When RbIrF6 (No. 166) is calculated with GGA-PBEsol, the C44 is 4.14 GPa, the largest local spin magnetic moment μ_spin is 0.992 μ_B, the Hill-averaged Poisson ratio is 0.311, the speed of sound (longitudinal, polycrystalline) is 2.184 km s⁻¹, the aggregate shear-wave velocity VS is 1.144 km s⁻¹ and the Debye temperature from elastic constants is 149.0 K.

When AlBNP (No. 25) (-2% biaxial strain in the (010) plane) is calculated with r²SCAN, the softest optical mode frequency at q = 0 (negative if unstable) is 278.6 1/cm.

When Sr2CaCu (No. 99) is calculated with HSE, the calculated band gap Eg is 0.00 eV.

We ran HSE on InAl3N2As2 (No. 156) and found that its cell volume per atom is 17.3 A^3/atom.

When Sc4InAlN6 (No. 12) is calculated with PET-OMat-S (machine-learned potential), the cell volume per atom is 11.3 A^3/atom.

When TaSi (Pnma) is calculated with HSE, the calculated band gap Eg is 0.00 eV.

When MgSc2GeN4 (No. 121) is calculated with GGA-PBEsol, the E_f is -1.12 eV/atom.

We ran Stillinger-Weber (force field) on Zn4TeSe3 (No. 215) and found that its B0 is 72 GPa.